In3SbTe6 [P21/m], Sn substituting for Sb, 1 in 4 | BEEF-vdW | calculated electronic gap between occupied and empty levels 0.000 eV